Formula & Space group & Case & experiment & Theory & Remark & Result \\
\hline
C₂H₄O₂SSe & Pc & at p = 6 GPa & - & rVV10 & - & frequency of the lowest Γ-point optical mode (negative values denote imaginary frequencies) 42.08 1/cm \\
W2Zr3C5 & R-3m & - & - & PET-OMat-S (machine-learned potential) & - & polycrystalline shear modulus in the Voigt-Reuss-Hill approximation 163.1 GPa; polycrystalline Young's modulus (Hill) 405.3 GPa; C11 464.2 GPa; C12 164.0 GPa; C13 164.8 GPa; C33 448.3 GPa \\
HfTaO₄ & P4/nmm & - & - & revTPSS & - & calculated VBM–CBM gap 0.00 eV \\
PtAlIn & P4/nmm & ε_[100] = +1.5%, uniaxial & - & DFT-PBEsol & - & DOS near E_F (about ±0.2 eV) 0.388 states/eV per atom; E_strained − E_unstrained 1.494 meV atom⁻¹; uniaxial stress (+ tensile, − compressive) 1.556 GPa \\
BiVF₆ & R3̄ & - & - & PBEsol+DMFT & - & calculated VBM–CBM gap 2.40 eV \\
Hf₂AuAl & I4/mmm & - & - & RPA@r²SCAN & - & E_form -0.36 eV atom⁻¹ \\
Fe5Al3 & Cmmm & - & - & HISS & doubtful: the cells may be in different spin or electronic states, so their differences needn't come from the stated change & DOS near E_F (about ±0.2 eV) 0.225 states/eV per atom; spin polarisation near the Fermi level 0.97 %; highest spin moment of any atom 3.039 Bohr magnetons \\
Mg₂PbGeO₄ & Cm & - & - & DFT (LDA) & - & electron band mass 1.44 m₀ \\
LiHS & Pmc21 & - & - & DFT (LDA) & - & calculated VBM–CBM gap 3.01 eV \\
Cu₄ZrS₄ & I4̄2m & - & - & DFT-r2SCAN & - & absorption edge at α = 10 μm⁻¹ 2.426 eV; reflectivity R(λ = 589 nm) 32.22 %; optical constant n at 589 nm 3.623; absorption index k at 589 nm 0.103; optical constant n at 193 nm 2.537; absorption index k at 193 nm 1.321 \\
BaMgZn₂ & R3m & ε_[0001] = -2%, uniaxial & - & DFT-HSE06 & - & average volume per atom 28.0 Å³/atom \\
NaLaRuH₆ & F4̄3m & - & - & DFT-r2SCAN & - & E_form -0.61 eV atom⁻¹ \\
BaAg₂InSe₄ & I4̄2m & - & - & DFT-PBEsol & - & K_0 47 GPa \\
WNi7 & I4/mmm & - & - & DFT-PBEsol & - & average volume per atom 11.0 Å³/atom \\
TiNbO4 & I-4m2 & +4.5% shear strain between [100] and [001] & - & DFT-PBEsol & - & net magnetic moment μ 0.09 μ_B/atom \\
MnPtCo₄ & Cmmm & - & - & mBEEF & - & DOS near E_F (about ±0.2 eV) 0.663 states/eV per atom; spin polarisation near the Fermi level -47.38 %; highest spin moment of any atom 3.779 Bohr magnetons \\
cubic RbNiF₃ & - & - & RbNiF3 (P63/mmc): Debye temperature = 325 K (single crystal, calorimetric, low temperature, lattice part after subtracting calculated spin-wave specific heat, ac calorimetry) & SevenNet-0 (machine-learned potential) & - & θ_D^el 360.6 K \\
Al3As2Se & P-3m1 & - & - & DFT-r2SCAN & - & volumetric mass density 4.585 g/cm³; average nearest-neighbour interatomic distance 2.611 Å; length of lattice vector a 3.755 Å; c-axis lattice parameter 9.186 Å; mean Al-site bond distance (CN = 6) 2.656 Å \\
MnRu3Co & I4mm & on the lattice of MnFe3Co & - & DFT-r2SCAN & - & DOS near E_F (about ±0.2 eV) 0.822 states/eV per atom; spin polarisation near the Fermi level -11.21 %; highest spin moment of any atom 2.890 Bohr magnetons \\
BaCaCu4O6 & P21/m & - & - & SevenNet-l3i5 (machine-learned potential) & without LO-TO splitting & highest optical phonon frequency at Γ 646 1/cm \\
CaGe₂S₃ & I4/mmm & - & - & PET-OMAD-S (machine-learned potential) & without LO-TO splitting & highest optical phonon frequency at Γ 290 1/cm \\
ZnAl4As4S & R3m & - & - & DFT-PBEsol & - & K_0 72 GPa \\
FePd7 & I4/mmm & - & - & DFT-HSE06 & - & net magnetic moment μ 0.76 μ_B/atom \\
PbCd₃SeTe₃ & R3m & - & - & PET-OMAD-S (machine-learned potential) & - & K_0 38 GPa \\
CuAlSTe & Ama2 & - & - & rVV10 & doubtful: it includes the strain energy of another functional's geometry & total-energy difference E − E(ordered I212121) 40.23 meV atom⁻¹ \\
HgSe₂ & Fm3̄m & - & - & DFT-r2SCAN & - & average volume per atom 25.6 Å³/atom \\
FeSnAl & I4mm & - & - & DFT (LDA) & - & orbital moment m_orb of the most strongly magnetic element 0.050 Bohr magnetons \\
K₂NaAg₃C₆ & C2/m & - & - & DFT-HSE06 & - & calculated VBM–CBM gap 3.10 eV \\
Hf2ZrSiC4 & P3m1 & P3m1 order with 20% unlike pairs & - & DFT-HSE06 & - & calculated VBM–CBM gap 1.77 eV \\
MnCo2Zn & Fm-3m & - & - & DFT-HSE06 & - & calculated VBM–CBM gap 0.00 eV \\
Nb₃Si₂ & P4/mbm & -1% (110) biaxial strain & - & DFT-r2SCAN & - & DOS near E_F (about ±0.2 eV) 0.640 states/eV per atom; E_strained − E_unstrained 4.263 meV atom⁻¹; average in-plane stress (tensile positive) -4.054 GPa \\
NbW₂S₆ & Cm & - & - & rev-vdW-DF2 & doubtful: the average over energy may be far from the value at the Fermi level itself, and can even change the other way & DOS near E_F (about ±0.2 eV) 0.347 states/eV per atom \\